First-principles data

[r2SCAN+rVV10] anatase TiO2(001) with a terminal hydroxyl coverage of 4.7 OH/nm², reaction O-H* + TiCp2Me2 → O-Ti(C5H5)2Me* + CH4 (first ligand exchange), 1.28 nm² simulation cell: length of the new Ti-O bond in the product = 1.98 Å